{"formula": "silicon carbide (112̄0) (4H structure)–aluminum(001) interface", "xc": "r²SCAN+rVV10", "interfacial distance [Å]": 1.91}